DFT-r2SCAN run on lanthanum gold germanide LaAu2Ge2 (P4/nmm, no. 129) finished: ε1 at 633 nm = 1.9, absorptive part ε2 of the complex permittivity for 633 nm light = 22
r2SCAN+U run on KPu2Br8 (P-1) finished: DOS at EF = 0.51 per eV per atom
DFT-r2SCAN run on intermetallic NbRu5 (Cmmm, no. 65) finished: cell volume per atom = 14.3 A^3/atom
DFT-r2SCAN run on intermetallic Y2CrPt9 (P4/mmm, no. 123) finished: cell volume per atom = 16.4 A^3/atom
r2SCAN+rVV10 run on C8H6N4OS (P-1) finished: electron effective mass me* (11° off the b-axis) = 2.8 m_0, electron mass 25° off the a-axis = 4.8 m_0, effective electron mass at 10° to the [1−11] direction = 12 m_0
DFT-r2SCAN run on cobalt nickel germanide CoNiGe (Pnma, no. 62) finished: log-log slope of magnetic moment versus volume = 2.59, modulus of hydrostatic compression = 181 GPa
r2SCAN+rVV10 run on Pb3Sb8S15 (C2/c) finished: hole effective mass along the b axis = 0.98 m_0, a-axis hole mass mh,a = 1.1 m_0, mh* (⊥ ab plane) = 7.4 m_0
r2SCAN+U shifted to the HSE06 gap run on sodium cobalt gallium fluoride NaCoGaF6 (P-31c, no. 163) finished: threshold energy for direct absorption of 1 per micrometer = 7.56 eV, theoretical offset of the absorption onset above the band gap = 2.46 eV, threshold energy for direct absorption of 10 per micrometer = 8.67 eV, direct-transition absorption coefficient α(589 nm) = 0.00 per μm, η_max of an ideal 0.5 μm thick solar cell (direct transitions only) = 0.0 %
DFT-r2SCAN run on calcium copper silicide Ca3Cu4Si2 (C2/m, no. 12) finished: elastic constant C44 = 43.9 GPa, elastic constant C55 = 25.6 GPa, elastic constant C66 = 16.4 GPa, elastic constant C15 = -10.3 GPa, elastic constant C25 = -5.7 GPa, elastic constant C35 = 2.5 GPa
DFT-r2SCAN run on Sr3Ir2Ge4 (C2/m) finished: mean atoms-in-molecules (AIM) charge on Sr = 1.35 e, mean atoms-in-molecules (AIM) charge on Ir = -1.14 e, mean atoms-in-molecules (AIM) charge on Ge = -0.44 e
DFT-r2SCAN run on intermetallic SrMg2In2 (I4/mmm, no. 139) finished: DOS at EF = 0.53 per eV per atom
DFT-r2SCAN run on intermetallic YZnAl2 (Cmcm, no. 63) finished: mean Y Bader volume = 16.8 Å3, mean Zn Bader volume = 24.4 Å3, mean Al Bader volume = 17.8 Å3
DFT-r2SCAN run on intermetallic TaNi2Ir (P4/mmm, no. 123) finished: interband part of Im ε(ω) at a photon energy of 0.5 eV = 20, interband part of Im ε(ω) at a photon energy of 0.75 eV = 22, interband part of Im ε(ω) at a photon energy of 1 eV = 31, interband part of Im ε(ω) at a photon energy of 1.25 eV = 35, interband part of Im ε(ω) at a photon energy of 1.5 eV = 36, interband part of Im ε(ω) at a photon energy of 2 eV = 52
DFT-r2SCAN run on LiSr3TcO6 (R-3c) finished: 4d-projected electron count per Tc site in the occupied bands = 4.6, occupied Tc 4d band centre relative to the VBM = -4.44 eV, 2p-projected electron count per O site in the occupied bands = 5.1, occupied O 2p band centre relative to the VBM = -3.25 eV
DFT-r2SCAN run on SrCa2Ga (Pnma) finished: plasma energy = 1.28 eV, rms band velocity at the Fermi level = 2.24 ×10⁵ m/s, product of resistivity and mean free path = 75.0 ×10⁻¹⁶ Ω m², ħω_p,min = 1.14 eV, ħω_p (max) = 1.37 eV, product of resistivity and electron mean free path along the most favourable axis = 69.0 ×10⁻¹⁶ Ω m²
DFT-HSE06 run on barium lanthanum sulfide Ba2LaS3 (C2/m, no. 12) finished: theoretical electronic band gap = 0.00 eV